Calculated properties

β-MgPd3 (space group Pm-3m) by r²SCAN -> density of states N(E) averaged over approximately E_F ± 0.4 eV 0.770 states/eV per atom